CaPdF₆(01-12) deposited on polar orthorhombic ZrO₂(210) by r2SCAN+rVV10 → work of separation 1.07 J/m², shortest distance across 2.13 Å, interface dipole 0.68 eV